DFT results

HSE run on CFeGaZr₂ (P4/mmm) (remark: not the ground state) finished: volume = 16.0 Å³/atom
PET-OMat-S (machine-learned potential) run on Ca₅Ga₄Ge (P4/mmm) (remark: doubtful: it relaxed to a cell whose proportions differ from the given one's by over 8%) finished: volume = 24.7 Å³/atom
r²SCAN run on Hf₂Mn₃Ta (R-3m) finished: volume = 16.1 Å³/atom
MACE-MPA-0 (machine-learned potential) run on B₂MoO₆Sn (R-3) finished: volume = 11.9 Å³/atom